Simulation summary

Task: estimate the r2SCAN+rVV10 result for a free-standing (111) film of 8 cation layers cut from polar orthorhombic (Pca21) Hf0.5Zr0.5O2 (polar axis c, Hf and Zr in alternate planes, with 1 × (OH⁻ added on the positive face and H⁺ added on the negative face) per 45 Å² cell) (remark: not checked against measurements).
Answer: effective coordination number (ECoN) of cation layer 1 from the positive polar face 6.0, effective coordination number (ECoN) of cation layer 2 from the positive polar face 6.7, effective coordination number (ECoN) of cation layer 3 from the positive polar face 6.8, effective coordination number (ECoN) of cation layer 4 from the positive polar face 6.8, effective coordination number (ECoN) of cation layer 5 from the positive polar face 6.8 and effective coordination number (ECoN) of cation layer 6 from the positive polar face 6.8

Task: estimate the r2SCAN+rVV10 result for a vacuum-separated ZrO<sub>2</sub> (010) slab containing 6 cation planes and constructed from the non-centrosymmetric orthorhombic structure (space group Pca2_1) (top and bottom surfaces each with 2 adsorbed HF per 27 Å² cell, polar direction c) (remark: not checked against measurements; sensitive to the arrangement of H).
Answer: cation layer 1 effective coordination number (layers numbered from the higher-vacuum-level side) 7.2, cation layer 2 effective coordination number (layers numbered from the higher-vacuum-level side) 6.3, cation layer 3 effective coordination number (layers numbered from the higher-vacuum-level side) 6.6, cation layer 4 effective coordination number (layers numbered from the higher-vacuum-level side) 6.6, cation layer 5 effective coordination number (layers numbered from the higher-vacuum-level side) 6.2 and cation layer 6 effective coordination number (layers numbered from the higher-vacuum-level side) 7.1